Relaxed structures from a DFT study of atomic Cl adsorbed on Co/Si-terminated CoSi(100) precovered with 15.4 H per nm²

They can include metastable forms and reference structures, such as a clean host or a free molecule. Learned potentials proposed many of the starting structures, and made any amorphous part.

A slab (ClCo48H18Si48), relaxed in rev-vdW-DF2 with the first 48 atoms held:
115
Lattice="12.4992 0 0 -3.1248 9.3744 0 0 0 22.5" pbc="T T F"
Co 0 2.219 6
Co 6.25 2.219 6
Co 3.125 5.344 6
Co 9.374 5.344 6
Co 0 8.469 6
Co 6.25 8.469 6
Si 0.983 0 6.055
Si 7.232 0 6.055
Si 4.107 3.125 6.055
Si 10.357 3.125 6.055
Si 0.983 6.25 6.055
Si 7.232 6.25 6.055
Si 4.687 0.58 6.874
Si 10.937 0.58 6.874
Co 2.468 1.562 6.929
Co 8.718 1.562 6.929
Si 1.562 3.704 6.874
Si 7.812 3.704 6.874
Co -0.657 4.687 6.929
Co 5.593 4.687 6.929
Si -1.562 6.829 6.874
Si 4.687 6.829 6.874
Co 2.468 7.812 6.929
Co 8.718 7.812 6.929
Co 4.687 2.468 8.21
Co 10.937 2.468 8.21
Co 1.562 5.593 8.21
Co 7.812 5.593 8.21
Co -1.562 8.718 8.21
Co 4.687 8.718 8.21
Si 0.58 1.562 8.264
Si 6.829 1.562 8.264
Si 3.704 4.687 8.264
Si 9.954 4.687 8.264
Si 0.58 7.812 8.264
Si 6.829 7.812 8.264
Co 5.344 0 9.139
Co 11.594 0 9.139
Si 3.125 0.983 9.084
Si 9.374 0.983 9.084
Co 2.219 3.125 9.139
Co 8.469 3.125 9.139
Si 0 4.107 9.084
Si 6.25 4.107 9.084
Co -0.906 6.25 9.139
Co 5.344 6.25 9.139
Si 3.125 7.232 9.084
Si 9.374 7.232 9.084
Co 0 2.211 10.422
Co 6.253 2.217 10.41
Co 3.125 5.345 10.433
Co 9.364 5.334 10.423
Co -0.016 8.448 10.425
Co 6.242 8.462 10.428
Si 7.235 0.019 10.473
Si 4.115 3.149 10.469
Si 10.363 3.131 10.481
Si 0.992 6.248 10.481
Si 7.232 6.243 10.508
Si -2.145 9.367 10.48
Si 4.675 0.564 11.27
Si 10.933 0.56 11.288
Co 2.475 1.547 11.33
Si 1.573 3.687 11.293
Si 7.798 3.691 11.293
Co -0.605 4.675 11.349
Si -1.571 6.807 11.294
Si 4.685 6.818 11.299
Co 8.742 1.558 11.355
Co 5.611 4.693 11.376
Co 2.488 7.806 11.351
Co 8.735 7.784 11.381
Co 4.686 2.468 12.547
Co 11.005 2.464 12.634
Co 4.681 8.738 12.623
Si 0.581 1.49 12.729
Si 6.779 1.575 12.745
Si 9.956 4.618 12.706
Co 7.812 5.525 12.691
Co 1.636 5.585 12.658
Si 0.566 7.743 12.724
Si 6.807 7.755 12.746
Co -1.537 8.717 12.661
Si 3.752 4.59 12.796
Si 3.183 0.926 13.5
Si 9.42 0.942 13.51
Co 2.155 3.009 13.496
Co 8.47 3.057 13.453
Si 0.074 4.039 13.524
Co -0.99 6.136 13.482
Si 3.154 7.209 13.527
Co 2.113 9.306 13.481
Co 8.359 9.272 13.489
Co 5.309 6.229 13.568
Si 9.428 7.171 13.554
Si 6.291 3.92 13.735
H 11.358 2.919 14.112
H 2.001 6.053 14.133
H 8.316 6.065 14.143
H -1.151 9.185 14.127
H 5.08 9.232 14.093
H 6.244 7.128 14.391
H 8.684 2.016 14.639
H 10.692 0.416 14.703
H 4.584 0.542 14.704
H 2.564 1.999 14.67
H 1.341 3.494 14.705
H 8.563 3.825 14.712
H -0.602 5.085 14.66
H 4.352 6.519 14.718
H -1.775 6.634 14.706
H 8.761 8.238 14.679
H 2.465 8.251 14.661
H 5.579 5.37 14.752
Cl 5.81 3.281 15.758

A slab (ClCo48H18Si48), relaxed in rev-vdW-DF2 with the first 48 atoms held:
115
Lattice="12.4992 0 0 -3.1248 9.3744 0 0 0 22.5" pbc="T T F"
Co 0 2.219 6
Co 6.25 2.219 6
Co 3.125 5.344 6
Co 9.374 5.344 6
Co 0 8.469 6
Co 6.25 8.469 6
Si 0.983 0 6.055
Si 7.232 0 6.055
Si 4.107 3.125 6.055
Si 10.357 3.125 6.055
Si 0.983 6.25 6.055
Si 7.232 6.25 6.055
Si 4.687 0.58 6.874
Si 10.937 0.58 6.874
Co 2.468 1.562 6.929
Co 8.718 1.562 6.929
Si 1.562 3.704 6.874
Si 7.812 3.704 6.874
Co -0.657 4.687 6.929
Co 5.593 4.687 6.929
Si -1.562 6.829 6.874
Si 4.687 6.829 6.874
Co 2.468 7.812 6.929
Co 8.718 7.812 6.929
Co 4.687 2.468 8.21
Co 10.937 2.468 8.21
Co 1.562 5.593 8.21
Co 7.812 5.593 8.21
Co -1.562 8.718 8.21
Co 4.687 8.718 8.21
Si 0.58 1.562 8.264
Si 6.829 1.562 8.264
Si 3.704 4.687 8.264
Si 9.954 4.687 8.264
Si 0.58 7.812 8.264
Si 6.829 7.812 8.264
Co 5.344 0 9.139
Co 11.594 0 9.139
Si 3.125 0.983 9.084
Si 9.374 0.983 9.084
Co 2.219 3.125 9.139
Co 8.469 3.125 9.139
Si 0 4.107 9.084
Si 6.25 4.107 9.084
Co -0.906 6.25 9.139
Co 5.344 6.25 9.139
Si 3.125 7.232 9.084
Si 9.374 7.232 9.084
Co -0.005 2.213 10.437
Co 6.247 2.21 10.419
Co 3.111 5.321 10.439
Co 9.367 5.327 10.422
Co 0.005 8.464 10.414
Co 6.246 8.464 10.427
Si 0.994 0.017 10.479
Si 7.238 0.003 10.476
Si 4.109 3.129 10.496
Si 10.364 3.13 10.467
Si 0.993 6.262 10.46
Si 7.235 6.257 10.484
Si 4.688 0.562 11.297
Si 10.938 0.568 11.29
Si 1.562 3.698 11.293
Si 7.798 3.689 11.287
Co -0.628 4.685 11.349
Si -1.572 6.814 11.27
Si 4.688 6.812 11.276
Co 2.525 7.78 11.324
Co 2.476 1.574 11.388
Co 8.752 1.551 11.35
Co 5.602 4.68 11.374
Co 8.735 7.824 11.358
Co 10.939 2.464 12.627
Co 1.539 5.601 12.635
Co 7.859 5.592 12.649
Co -1.509 8.683 12.609
Co 4.72 8.702 12.643
Si 6.811 1.493 12.697
Co 4.741 2.479 12.655
Si 9.936 4.621 12.695
Si 6.829 7.742 12.717
Si 0.591 7.766 12.692
Si 0.576 1.493 12.756
Si 3.669 4.657 12.801
Co 2.164 9.282 13.401
Si 3.225 0.899 13.522
Si 9.393 0.929 13.526
Co 8.377 3.027 13.488
Si 0.006 4.055 13.532
Si 6.3 4.067 13.527
Co -1.003 6.159 13.483
Co 5.282 6.181 13.49
Si 9.435 7.166 13.511
Co 2.151 3.067 13.582
Si 3.197 7.141 13.558
Co 8.422 9.312 13.577
H 5.167 2.922 14.133
H 11.332 2.956 14.11
H 1.81 6.019 14.091
H 8.236 6.057 14.12
H -1.091 9.144 14.077
H 5.073 9.205 14.106
H 0.001 0.883 14.363
H 3.098 3.971 14.404
H 10.562 0.298 14.707
H 2.484 1.94 14.668
H 8.742 1.978 14.671
H 1.176 3.43 14.719
H 7.535 3.509 14.693
H -0.667 5.106 14.663
H 5.553 5.149 14.662
H -1.783 6.675 14.702
H 8.765 8.197 14.68
H 5.275 6.905 14.781
Cl 2.542 8.137 15.467

A slab (ClCo48H18Si48), relaxed in rev-vdW-DF2 with the first 48 atoms held:
115
Lattice="12.4992 0 0 -3.1248 9.3744 0 0 0 22.5" pbc="T T F"
Co 0 2.219 6
Co 6.25 2.219 6
Co 3.125 5.344 6
Co 9.374 5.344 6
Co 0 8.469 6
Co 6.25 8.469 6
Si 0.983 0 6.055
Si 7.232 0 6.055
Si 4.107 3.125 6.055
Si 10.357 3.125 6.055
Si 0.983 6.25 6.055
Si 7.232 6.25 6.055
Si 4.687 0.58 6.874
Si 10.937 0.58 6.874
Co 2.468 1.562 6.929
Co 8.718 1.562 6.929
Si 1.562 3.704 6.874
Si 7.812 3.704 6.874
Co -0.657 4.687 6.929
Co 5.593 4.687 6.929
Si -1.562 6.829 6.874
Si 4.687 6.829 6.874
Co 2.468 7.812 6.929
Co 8.718 7.812 6.929
Co 4.687 2.468 8.21
Co 10.937 2.468 8.21
Co 1.562 5.593 8.21
Co 7.812 5.593 8.21
Co -1.562 8.718 8.21
Co 4.687 8.718 8.21
Si 0.58 1.562 8.264
Si 6.829 1.562 8.264
Si 3.704 4.687 8.264
Si 9.954 4.687 8.264
Si 0.58 7.812 8.264
Si 6.829 7.812 8.264
Co 5.344 0 9.139
Co 11.594 0 9.139
Si 3.125 0.983 9.084
Si 9.374 0.983 9.084
Co 2.219 3.125 9.139
Co 8.469 3.125 9.139
Si 0 4.107 9.084
Si 6.25 4.107 9.084
Co -0.906 6.25 9.139
Co 5.344 6.25 9.139
Si 3.125 7.232 9.084
Si 9.374 7.232 9.084
Co 0.008 2.208 10.422
Co 6.253 2.225 10.409
Co 3.13 5.341 10.434
Co 9.36 5.34 10.427
Co -0.011 8.447 10.423
Co 6.24 8.465 10.426
Si 7.234 0.012 10.464
Si 10.367 3.135 10.48
Si 4.119 3.15 10.476
Si 0.988 6.237 10.476
Si 7.223 6.255 10.522
Si -2.142 9.364 10.488
Si 4.685 0.561 11.266
Si 10.943 0.57 11.274
Co 2.495 1.54 11.335
Co 8.737 1.564 11.337
Si 1.576 3.675 11.293
Si 7.811 3.711 11.289
Si -1.579 6.806 11.292
Si 4.684 6.826 11.3
Co 2.467 7.806 11.345
Co -0.61 4.671 11.352
Co 5.614 4.699 11.398
Co 8.703 7.797 11.405
Co 4.701 2.446 12.561
Co 11.007 2.449 12.623
Co 4.653 8.762 12.598
Si 0.604 1.482 12.733
Si 6.807 1.627 12.7
Si 9.952 4.619 12.717
Co 7.8 5.537 12.713
Co 1.63 5.56 12.65
Si 0.575 7.738 12.719
Co -1.502 8.706 12.655
Si 3.756 4.582 12.802
Si 6.765 7.835 12.811
Si 3.212 0.907 13.507
Si 9.45 0.914 13.466
Co 2.164 2.994 13.497
Co 8.486 3.042 13.46
Si 0.076 4.036 13.531
Co -0.995 6.141 13.477
Si 3.13 7.15 13.486
Si 9.425 7.188 13.54
Co 2.197 9.296 13.52
Co 8.422 9.322 13.505
Co 5.282 6.273 13.584
Si 6.307 3.931 13.747
H 6.968 0.105 13.894
H 11.379 2.954 14.101
H 1.956 6.012 14.126
H -1.123 9.174 14.128
H 8.312 6.086 14.151
H 6.193 7.151 14.443
H 8.689 1.948 14.621
H 2.319 8.172 14.639
H 2.585 1.98 14.67
H 1.353 3.475 14.709
H 8.628 3.796 14.724
H -0.597 5.091 14.657
H 5.566 5.379 14.742
H -1.793 6.641 14.698
H 4.32 6.578 14.73
H 8.689 8.279 14.675
H 4.919 0.623 14.774
H 11.651 0.721 14.767
Cl 5.845 3.318 15.777

A slab (ClCo48H18Si48), relaxed in rev-vdW-DF2 with the first 48 atoms held:
115
Lattice="12.4992 0 0 -3.1248 9.3744 0 0 0 22.5" pbc="T T F"
Co 0 2.219 6
Co 6.25 2.219 6
Co 3.125 5.344 6
Co 9.374 5.344 6
Co 0 8.469 6
Co 6.25 8.469 6
Si 0.983 0 6.055
Si 7.232 0 6.055
Si 4.107 3.125 6.055
Si 10.357 3.125 6.055
Si 0.983 6.25 6.055
Si 7.232 6.25 6.055
Si 4.687 0.58 6.874
Si 10.937 0.58 6.874
Co 2.468 1.562 6.929
Co 8.718 1.562 6.929
Si 1.562 3.704 6.874
Si 7.812 3.704 6.874
Co -0.657 4.687 6.929
Co 5.593 4.687 6.929
Si -1.562 6.829 6.874
Si 4.687 6.829 6.874
Co 2.468 7.812 6.929
Co 8.718 7.812 6.929
Co 4.687 2.468 8.21
Co 10.937 2.468 8.21
Co 1.562 5.593 8.21
Co 7.812 5.593 8.21
Co -1.562 8.718 8.21
Co 4.687 8.718 8.21
Si 0.58 1.562 8.264
Si 6.829 1.562 8.264
Si 3.704 4.687 8.264
Si 9.954 4.687 8.264
Si 0.58 7.812 8.264
Si 6.829 7.812 8.264
Co 5.344 0 9.139
Co 11.594 0 9.139
Si 3.125 0.983 9.084
Si 9.374 0.983 9.084
Co 2.219 3.125 9.139
Co 8.469 3.125 9.139
Si 0 4.107 9.084
Si 6.25 4.107 9.084
Co -0.906 6.25 9.139
Co 5.344 6.25 9.139
Si 3.125 7.232 9.084
Si 9.374 7.232 9.084
Co -0.014 2.217 10.43
Co 6.253 2.21 10.416
Co 3.125 5.326 10.437
Co 9.364 5.328 10.432
Co -0.013 8.463 10.424
Co 6.248 8.457 10.411
Si 0.983 0.013 10.477
Si 7.24 0.005 10.479
Si 4.117 3.128 10.476
Si 10.357 3.129 10.483
Si 7.239 6.249 10.477
Si 0.994 6.268 10.472
Si 4.681 0.564 11.276
Si 10.926 0.559 11.291
Si 1.559 3.703 11.289
Si 7.807 3.68 11.302
Co 5.628 4.668 11.347
Si -1.569 6.816 11.285
Si 4.679 6.814 11.29
Co 2.482 7.835 11.35
Co 8.756 7.797 11.347
Co 8.74 1.536 11.365
Co 2.474 1.576 11.362
Co -0.622 4.681 11.357
Co 4.712 2.414 12.602
Co 1.579 5.609 12.633
Co -1.524 8.727 12.648
Co 4.725 8.694 12.636
Si 0.561 1.501 12.713
Co 10.971 2.474 12.655
Si 3.705 4.631 12.75
Si 9.936 4.615 12.722
Co 7.843 5.591 12.663
Si 6.817 7.732 12.7
Si 0.571 7.753 12.707
Si 6.817 1.501 12.758
Co 5.282 6.136 13.434
Si 3.146 0.922 13.515
Si 9.429 0.911 13.535
Co 8.379 3.003 13.497
Si 0.022 4.072 13.537
Si 6.289 4.059 13.522
Co -1.006 6.162 13.483
Si 9.423 7.175 13.528
Co 8.375 9.269 13.477
Co 2.181 3.076 13.561
Si 3.196 7.172 13.559
Co 2.166 9.32 13.582
H 11.351 2.936 14.133
H 5.162 2.974 14.1
H 1.951 6.098 14.102
H 8.226 6.066 14.133
H 5.168 9.129 14.109
H -1.177 9.179 14.124
H 6.238 0.866 14.384
H 3.109 4.005 14.371
H 4.316 0.305 14.715
H 10.702 0.378 14.698
H 2.502 1.966 14.679
H 8.773 1.962 14.681
H 1.194 3.441 14.692
H 7.564 3.501 14.702
H -0.615 5.13 14.677
H -1.785 6.67 14.702
H 8.773 8.226 14.664
H 2.434 8.252 14.688
Cl 4.421 6.458 15.521
